Crystal, Symmetry, Case, Functional, Remark, Result, observed
zinc-blende ZnO, -, -1% biaxial strain in the (001) plane, WC, -, directionally averaged hole effective mass (harmonic mean) 0.332 m0; strain energy 0.763 meV/atom; average in-plane stress (tensile positive) -1.024 GPa, unstrained ZnO (P63mc): hole mass = 0.59 m_e (overall value)
B3 aluminum arsenide, -, -, revPBE, -, computed lowest direct band-gap energy E_dir 2.012 eV, "smallest direct gap = 3.1 eV (300 K, at Gamma)"
SnGe4Si, I-4m2, -, PET-OMAD-S (machine-learned potential), -, stiffness matrix element C44 39.51 GPa; Poisson's ratio (Voigt–Reuss–Hill average) 0.276; estimated Vickers hardness (empirical correlation) 4.852 GPa; aggregate compressional wave velocity V_P 4.544 km s⁻¹; transverse acoustic velocity v_T in polycrystalline form 2.526 km s⁻¹; Debye characteristic temperature from elastic data 290.2 K, -
VHfGe2, P4/mmm, -, GGA-PBEsol, not the ground state; without LO-TO splitting, top zone-centre optical mode 281 cm-1, -